{"compound": "tetragonal K3ZnH5", "space_group": "I4/mcm", "method": "HSE06", "optical permittivity ε_opt": 2.81, "refractive index": 1.68, "Δn": 0.018, "below-gap reflectance": 0.064, "electronic dipole polarizability [Å³ per formula unit]": 13.9}
{"compound": "monoclinic Cd5(BO3)3F", "space_group": "Cm", "method": "r2SCAN", "largest component of the Pockels tensor [pm/V]": 3.04, "largest EO figure of merit n³r [pm/V]": 20.1, "largest n³r divided by the dielectric constant along the field [pm/V]": 1.72}
{"compound": "RbAlSe2", "space_group": "Fddd", "system": "at 300 K", "method": "r²SCAN+rVV10", "κ_lat (a axis) [W/(m K)]": 2.2, "phonon thermal conductivity along b [W/(m K)]": 0.47, "κ_L along c [W/(m K)]": 0.36}
{"compound": "tetragonal Fe5B3", "space_group": "I4/mcm", "method": "PBEsol", "intrinsic resistivity at 300 K [uOhm cm]": 45}
{"compound": "AgMgVO4", "space_group": "I-4", "method": "r2SCAN", "NLO coefficient d_powder [pm/V]": 6.04, "largest second-harmonic generation d coefficient for all-parallel polarisations [pm/V]": 8.26, "Miller's delta [pm/V]": 0.428}
{"compound": "LaYbO3", "space_group": "Pnma", "system": "at 300 K", "method": "r2SCAN", "median free path of the heat carriers [nm]": 43, "median group velocity of heat-carrying phonons [km s⁻¹]": 2.6, "median relaxation time of heat-carrying phonons [ps]": 14}
{"compound": "chalcopyrite ZnSiN2", "system": "at 600 K", "method": "r2SCAN", "κ_lat (a axis) [W/(m K)]": 21, "phonon thermal conductivity along b [W/(m K)]": 21, "κ_L along c [W/(m K)]": 23}
{"compound": "monoclinic SnSbBS4", "space_group": "P21", "system": "positive charge carriers (holes)", "method": "HSE06+SOC", "maximum power factor per unit relaxation time (PF/τ) at 300 K [×10¹⁰ W/(m K² s)]": 7.7, "maximum power factor per unit relaxation time (PF/τ) at 600 K [×10¹⁰ W/(m K² s)]": 15, "maximum power factor per unit relaxation time (PF/τ) at 900 K [×10¹⁰ W/(m K² s)]": 21}
{"compound": "rhombohedral HgGa4As4S", "space_group": "R3m", "method": "r2SCAN", "remark": "without LO-TO splitting", "highest phonon wavenumber at q = 0 (without LO–TO splitting) [1/cm]": 356}
{"compound": "monoclinic CdSiAsP", "space_group": "Cc", "method": "HSE06+SOC", "undoped electrical conductivity over relaxation time along the best-conducting direction at 900 K [×10¹⁸ per Ω m s]": 6.8e-05, "undoped conductivity-to-relaxation-time ratio in the second most conductive principal direction at 900 K [×10¹⁸ per Ω m s]": 6.1e-05, "relaxation-time-normalized conductivity at 900 K (undoped, third-highest principal value) [×10¹⁸ per Ω m s]": 4.8e-05}
{"compound": "wolframite-type MgMoO4", "system": "negative charge carriers (e⁻)", "method": "r²SCAN+SOC", "maximum power factor per unit relaxation time (PF/τ) at 300 K [×10¹⁰ W/(m K² s)]": 6.4, "maximum power factor per unit relaxation time (PF/τ) at 600 K [×10¹⁰ W/(m K² s)]": 17, "maximum power factor per unit relaxation time (PF/τ) at 900 K [×10¹⁰ W/(m K² s)]": 25}
{"compound": "MgCdSe2", "space_group": "P-4m2", "method": "r²SCAN+rVV10", "convex hull distance ΔE_hull [meV atom⁻¹]": 14, "cohesive energy E_c [eV atom⁻¹]": 3.22, "theoretical density [g/cm³]": 4.50}
{"compound": "monoclinic Rb2LiLa(BO3)2", "space_group": "P21/c", "method": "r2SCAN", "vibrational free energy F_vib at T = 50 K [meV atom⁻¹]": 80, "vibrational free energy F_vib at T = 100 K [meV atom⁻¹]": 77, "vibrational free energy F_vib at T = 200 K [meV atom⁻¹]": 65, "vibrational free energy F_vib at T = 298 K [meV atom⁻¹]": 44, "vibrational free energy F_vib at T = 600 K [meV atom⁻¹]": -51, "vibrational free energy F_vib at T = 1000 K [meV atom⁻¹]": -229}
{"compound": "monoclinic TmP5", "space_group": "P21/m", "system": "negative charge carriers (e⁻)", "method": "HSE06", "Seebeck coefficient S at T = 600 K and doping concentration 1e+18 cm⁻³ [uV/K]": -507, "Seebeck coefficient S at T = 600 K and doping concentration 1e+19 cm⁻³ [uV/K]": -313, "Seebeck coefficient S at T = 600 K and doping concentration 1e+20 cm⁻³ [uV/K]": -133}
{"compound": "trigonal Ti3O", "space_group": "P-31c", "method": "r2SCAN", "pressure shift rate of the highest-frequency vibrational mode [cm-1/GPa]": 5.1, "Gruneisen parameter of the highest phonon mode": 1.72, "minimum mode Grüneisen parameter γ_min (ω ≥ 50 cm-1)": 0.5, "B_0 [GPa]": 166}
{"compound": "monoclinic Bi4Ti3O12", "method": "r2SCAN", "remark": "signs depend on the cell's orientation", "d11 coefficient [pC/N]": -19.6, "d12 coefficient [pC/N]": 12.4, "d13 coefficient [pC/N]": 11.9, "d15 coefficient [pC/N]": -7.9, "d24 coefficient [pC/N]": -120, "d26 coefficient [pC/N]": 14.5}
{"compound": "tetragonal CaIn2Te4", "space_group": "I422", "system": "at 300 K", "method": "r²SCAN+rVV10", "κ_lat (a axis) [W/(m K)]": 0.41, "phonon thermal conductivity along b [W/(m K)]": 0.41, "κ_L along c [W/(m K)]": 1.1}
{"compound": "hexagonal Cs3B6H12Se4Br", "space_group": "P63mc", "method": "r2SCAN", "remark": "signs depend on the cell's orientation", "ionic Pockels coefficient r33 [pm/V]": 1.29, "ionic Pockels coefficient r13 [pm/V]": -0.55, "ionic Pockels coefficient r51 [pm/V]": -0.43}
{"compound": "fresnoite (Ba2TiSi2O8)", "system": "positive charge carriers (holes)", "method": "r²SCAN+SOC", "maximum power factor per unit relaxation time (PF/τ) at 300 K [×10¹⁰ W/(m K² s)]": 18, "maximum power factor per unit relaxation time (PF/τ) at 600 K [×10¹⁰ W/(m K² s)]": 20, "maximum power factor per unit relaxation time (PF/τ) at 900 K [×10¹⁰ W/(m K² s)]": 20}
{"compound": "monoclinic Gd11Y5O24", "space_group": "C2", "system": "at 600 K", "method": "r2SCAN", "median free path of the heat carriers [nm]": 64, "median group velocity of heat-carrying phonons [km s⁻¹]": 2.8, "median relaxation time of heat-carrying phonons [ps]": 17}
{"compound": "tetragonal LaGa2Al2", "space_group": "I4/mmm", "method": "r2SCAN", "pressure shift rate of the highest-frequency vibrational mode [cm-1/GPa]": 5.1, "Gruneisen parameter of the highest phonon mode": 1.40, "minimum mode Grüneisen parameter γ_min (ω ≥ 50 cm-1)": 1.4, "B_0 [GPa]": 78}
{"compound": "rhombohedral HgZnSeS", "space_group": "R3m", "method": "r²SCAN+SOC", "remark": "The undoped crystal's own electrons and holes change the coefficient by 10 μV/K or more up to 10¹⁸ per cm³ at 600 K and up to 10¹⁹ at 900 K, and the second set's often at heavier doping and lower temperature too. Those values hang on the gap, and on giving electrons and holes the same relaxation time. r2SCAN usually makes a gap too narrow. HSE06 gives these bands a gap of 1.18 eV", "intrinsic S_aa(600 K) [uV/K]": -354, "intrinsic S_aa(900 K) [uV/K]": -221, "S_c (undoped, 600 K) [uV/K]": -441, "S_c (undoped, 900 K) [uV/K]": -283}
{"compound": "tetragonal USbSe", "space_group": "P4/nmm", "method": "r²SCAN+rVV10", "Fermi-level DOS including spin-orbit effects [per eV per atom]": 0.51}
{"compound": "tetragonal SrMgSi2P4", "space_group": "I-4", "method": "r2SCAN", "optical permittivity ε_opt": 8.95, "ε_ion": 5.97, "refractive index": 2.99, "Δn": 0.176, "below-gap reflectance": 0.249, "electronic dipole polarizability [Å³ per formula unit]": 30.0}